First-principles data

Ba4PO in No. 10 by DFT-r2SCAN => mean distance from the O site to its 6 nearest neighbours 2.863 Å